First-principles data

Crystal; Symmetry; Functional; Result
As4 Sr3 Ta1; Pnma, No. 62; r2SCAN+rVV10; "distance between the nearest tantalum and arsenic atoms 2.40 Å; distance between the nearest strontium and arsenic atoms 3.04 Å"
Al2 Ir3 Sc1; P4/mmm, No. 123; DFT (r2SCAN); "Sc 3d partial density of states at the Fermi level per eV per Sc atom 0.38; Ir 5d partial density of states at the Fermi level per eV per Ir atom 0.32; Al 3p partial density of states at the Fermi level per eV per Al atom 0.10"
YIrSb; P-62m; DFT (r2SCAN); bulk modulus K 131 GPa
ThV2Si2C; P4/mmm; DFT (r2SCAN); magnitude of the V spin magnetic moment with spin-orbit coupling 0.48 Bohr magnetons
Ti5Al2Sn; I4/mmm; DFT (r2SCAN); density of states at the Fermi level 0.71 per eV per atom
Gd1 Lu1 S3; Cmcm, No. 63; DFT (r2SCAN); "effective DOS Nv (T = 300 K) 1.4e+19 cm^-3; energy separation to the next valence band of the same spin 0.32 eV; energy distance to the opposite-spin VBM 0.02 eV"
Ca1 Ge1 N1 Ni2; Cmcm, No. 63; DFT (r2SCAN); "distance between the nearest nickel and nitrogen atoms 1.80 Å; distance between the nearest nickel and germanium atoms 2.38 Å; distance between the nearest calcium and nitrogen atoms 2.51 Å"
Ag1 Cl6 Pb2 Tl1; R3, No. 146; r2SCAN+rVV10; "EFG Vzz (Tl) 7.53 ×10²¹ V/m²; (Vxx − Vyy)/Vzz at the Tl site 0.00; EFG Vzz (Ag) 1.34 ×10²¹ V/m²; (Vxx − Vyy)/Vzz at the Ag site 0.00"